DFT results

r²SCAN+rVV10//rev-vdW-DF2 gives the reaction cyclo[C(CH2CH3)CH2CH2CHCH]* → EtCpH* + H* on Al-terminated Ni2Al3(10-11) (EtCpH: 1-ethylcyclopentadiene) (remark: not checked against measurements) an energy of reaction with all species adsorbed separately of -0.03 eV.

rev-vdW-DF2 gives the reaction cyclo[CH2CH2CH2CHCH]* → cyclo[CH2CH2CHCHCH]* + H* on Al-terminated NiAl(100) (remark: not checked against measurements) an energy of reaction with all species adsorbed separately of -0.34 eV.

r²SCAN+rVV10//rev-vdW-DF2 gives the reaction CH3NH2* → CH2NH2* + H* on Pt(111) (remark: not checked against measurements) an energy of reaction with all species adsorbed separately of -0.21 eV.

r²SCAN+rVV10//rev-vdW-DF2 gives the dissociation of adsorbed CH₂OH into adsorbed CHOH and H on the Al/Ru-terminated RuAl(110) surface (remark: not checked against measurements; the slab's lower magnetic state isn't used) an energy of reaction with all species adsorbed separately of -0.70 eV.

rev-vdW-DF2 gives the decomposition of surface-bound Rh(CH₂CHCH₂)₃ to surface-bound Rh(CH₂CHCH₂)₂(CH₂CHCH) and hydrogen adatom on Rh(111) (remark: this method puts whole depositions too far uphill) an energy of reaction with all species adsorbed separately of -1.83 eV.

rev-vdW-DF2 on r²SCAN+rVV10 geometries predicts that the reaction Si-C + HCl → Si-Cl + H-C of one molecule with one Si-C bond in amorphous SiOCN with 11 at.% H (Si₄₀O₄₀N₁₈C₁₀H₁₄ model) (bond length 2.03 Å, one bond selected for a low transition-state energy, attacked Si (CN: 1 O, 1 N, 2 C), leaving C (CN: 4 Si) at 99°, 115° and 116° to the Si–C bond) (remark: the same calculation in r2SCAN+rVV10 missed its lab check on reaction energies; the glass is a bond-switching model) has a net reaction energy E_rxn (reference: molecule in vacuum and empty glass matrix, negative values favorable) of 0.17 eV.

RPBE//r²SCAN+rVV10 predicts that the etch step (*N)2SiCl2 + HCl(g) → (*N)SiCl3 + *NH (HCl breaking the Si-N back bond; once the site has reacted with 1 HCl; the site also has a dative bond to *NH2) on Cl/NH-terminated β-Si₃N₄(0001) (6.0 Cl/nm², 6.0 NH/nm²) (1.50 nm² surface cell) (remark: not checked against measurements; includes the relief of any strain from the step before; other bonds change too) has an E(product) − E(separated reactants) of -1.41 eV.

PBE0-D3(BJ) on r²SCAN+rVV10 geometries gives the reaction Sn-O + H2 → Sn-H + H-O of one molecule with one Sn-O bond in amorphous phase of SnO₂ (representative scissile bond of 2.03 Å, attacked Sn center 6-fold coordinated by O, departing O 3-fold by Sn, angled 107° and 127° from that bond) (remark: the same calculation in r2SCAN+rVV10 missed its lab check on reaction energies; a learned potential made the glass; other bonds change too; the search is unsure in glasses with a metal; reducing the cations instead may be far more favourable; the attacked bond doesn't fully break) a net reaction energy E_rxn (reference: molecule in vacuum and empty glass matrix, negative values favorable) of 1.05 eV.

rev-vdW-DF2 on r²SCAN+rVV10 geometries predicts that the reaction Se-Se + HCl → Se-Cl + H-Se of one molecule with one Se-Se bond in amorphous phase of GeSe₂ (lowest obtained in a survey of bonds of the same type) (remark: the same calculation in r2SCAN+rVV10 missed its lab check on reaction energies; a learned potential made the glass; the attacked bond doesn't fully break) has a net reaction energy E_rxn (reference: molecule in vacuum and empty glass matrix, negative values favorable) of 0.11 eV.

RPBE//r²SCAN+rVV10 predicts that the etch step (*Ge)SiF3 + HF(g) + H2O(g) → *GeH + H2O(g) + SiF4(g) (HF breaking the last Si-Ge back bond, with H2O as the proton's relay) on H-Ge(111) surface with each top Ge atom singly terminated (1.25 nm² surface cell) (remark: not checked against measurements; other bonds change too) has a net energy change from isolated reactants to isolated products of -1.13 eV, an energy of the adsorbed products relative to the separated reactants of -1.03 eV and an E(both gaseous products desorbed) − E(both adsorbed) of -0.10 eV.

r²SCAN+rVV10 gives the reaction ZnEt* → Zn* + Et* (further dissociation; following ZnEt2 → ZnEt* + Et*; the grafted Zn is bonded to three Al of the surface) on clean (111) surface of Al (1.10 nm² surface cell) (remark: not checked against measurements) a reaction energy of 0.40 eV and a ΔEr (product at best site found) of -0.14 eV.

PBE0-D3(BJ) on r²SCAN+rVV10 geometries gives the reaction Si-C + HCl → Si-Cl + H-C of one molecule with one Si-C bond in amorphous silicon oxycarbide with 9% C and no H (modelled as Si42C10O64) (mean over 3 typical bonds) (remark: the same calculation in r2SCAN+rVV10 missed its lab check on reaction energies; the glass is a bond-switching model) a net reaction energy E_rxn (reference: molecule in vacuum and empty glass matrix, negative values favorable) of 1.56 eV.

PBE0-D3(BJ) on r²SCAN+rVV10 geometries predicts that the reaction Ca-O + NH3 → Ca-NH2 + H-O of one molecule with one Ca-O bond in amorphous phase of CaMgSi₂O₆ (one representative bond (d = 2.36 Å), attacked Ca with 6 O neighbours, leaving O with 1 Si, 1 Mg and 1 Ca neighbours at 104° and 129° to the bond) (remark: the same calculation in r2SCAN+rVV10 missed its lab check on reaction energies; a learned potential made the glass; other bonds change too; the search is unsure in glasses with a metal; the attacked bond doesn't fully break) has a net reaction energy E_rxn (reference: molecule in vacuum and empty glass matrix, negative values favorable) of 1.72 eV.

r²SCAN+rVV10 predicts that the reaction Zn-O + HF → Zn-F + H-O of one molecule with one Zn-O bond in amorphous Zn2SiO4 (lowest found in a search over such bonds) (remark: this method missed its lab check on reaction energies; a learned potential made the glass; the search is unsure in glasses with a metal; the attacked bond doesn't fully break) has a net reaction energy E_rxn (reference: molecule in vacuum and empty glass matrix, negative values favorable) of -1.76 eV.

rev-vdW-DF2 gives the reaction Mo(Cp)* + H* → Mo* + CpH* on Mo/N-terminated β-Mo2N(001) (remark: this method puts whole depositions too far uphill) an energy of reaction with all species adsorbed separately of 0.66 eV.

r²SCAN+rVV10//rev-vdW-DF2 gives the surface reaction SiCl₃F* → SiCl₂F* + Cl* over ZrSi₂(021), Si-terminated, axes c < a < b (remark: not checked against measurements) an energy of reaction with all species adsorbed separately of -1.67 eV.

RPBE//r²SCAN+rVV10 gives the etch step *OH + *OH → *O + H2O(g) (H2O forming from OH and a neighbouring OH; once the site has reacted with 2 HCl) on clean (001) face of ZrO₂ in the monoclinic phase (1.07 nm² surface cell) (remark: not checked against measurements; the initial surface may have a lower form; the product is barely a minimum; the surface is metastable, as it has a lower form) a ΔEr with products still adsorbed of 1.07 eV.

RPBE//rev-vdW-DF2 predicts that the reaction AlH(N(CH3)2)* → AlH* + N(CH3)2* on Al/Cu-terminated η2-CuAl(001) (axes b < c < a) (remark: this method puts whole depositions too far uphill) has an energy of reaction with all species adsorbed separately of 0.29 eV.

rev-vdW-DF2 on r²SCAN+rVV10 geometries predicts that the reaction Ga-O + H2 → Ga-H + H-O of one molecule with one Ga-O bond in amorphous phase of Ga₂O₃ (mean of representative bonds, n = 3) (remark: the same calculation in r2SCAN+rVV10 missed its lab check on reaction energies; a learned potential made the glass; the search is unsure in glasses with a metal; reducing the cations instead may be far more favourable; at some sites the attacked bond doesn't fully break) has a net reaction energy E_rxn (reference: molecule in vacuum and empty glass matrix, negative values favorable) of 1.12 eV.

r²SCAN+rVV10//rev-vdW-DF2 gives the decomposition of surface-bound SiH₂I₂ to surface-bound SiH₂I and I on Si-terminated IrSi(011) (b < a < c) bearing an Cl precoverage of 8.9 per nm² (surface cell area 1.57 nm²) (remark: not checked against measurements; it may split as it lands) an energy of reaction with all species adsorbed separately of -1.59 eV.

rev-vdW-DF2 gives the reaction SiBrCl2* → SiCl2* + Br* on Mo/Si-terminated tetragonal MoSi2(110) (remark: not checked against measurements) an energy of reaction with all species adsorbed separately of -0.11 eV.

RPBE//rev-vdW-DF2 gives the reaction Ti(N(CH3)2)Cl2* → TiCl2* + N(CH3)2* on Si-terminated C49-TiSi2(021) (axes a < c < b) (remark: this method puts whole depositions too far uphill) an energy of reaction with all species adsorbed separately of -0.12 eV.

rev-vdW-DF2 on r²SCAN+rVV10 geometries gives the reaction Mg-O + HCl → Mg-Cl + H-O of one molecule with one Mg-O bond in amorphous phase of MgSiO₃ (one 3.71 Å bond, chosen for its low-lying saddle point, between the attacked Mg (bonded to 5 O) and the leaving O (bonded to 2 Si and 1 Mg, at 66°, 116° and 143° to the bond)) (remark: the same calculation in r2SCAN+rVV10 missed its lab check on reaction energies; a learned potential made the glass; other bonds change too; the search is unsure in glasses with a metal; the molecule falls apart with no barrier; the attacked bond doesn't fully break; counted from a lower form of the glass) a net reaction energy E_rxn (reference: molecule in vacuum and empty glass matrix, negative values favorable) of -0.65 eV.

optB88-vdW//rev-vdW-DF2 gives the elementary step HCOOH* → CHOH* + O* on Ir(111) precovered with 1.9 cyclopentadienyl groups per nm² (surface cell area 1.61 nm²) (remark: not checked against measurements; the layer has a lower arrangement that the search missed) an energy of reaction with all species adsorbed separately of 0.18 eV.